Simulation summary

r²SCAN+rVV10 gives NiAuAl₂ (No. 160) a volume of 15 Å³ per atom. PET-OMat-S+D3(BJ) (machine-learned potential) predicts that BiGaTe₃ (No. 36) (remark: without LO-TO splitting) has a highest zone-center phonon frequency of 221 cm⁻¹. PET-OMAD-S (machine-learned potential) predicts that BaNbNO₂ (No. 99) has a volume of 14 Å³ per atom. mBEEF predicts that MgCd₂InPd₆Si₂ (No. 160) has a formation energy of -0.6 eV per atom. vdW-DF-cx gives Ta₂W₂CN₃ (No. 25) (remark: doubtful: it includes the strain energy of another functional's geometry) a formation energy of -0.7 eV per atom. HSE06 gives ordered InP₀.₇₅As₀.₂₅ (No. 156) a calculated band gap of 1.0 eV. M06-HF gives Li₂YRhO₄ (No. 10) a calculated smallest direct gap of 11.47 eV. DD-r²SCANH predicts that thenardite-type cadmium orthosilicate has a calculated band gap of 4.5 eV.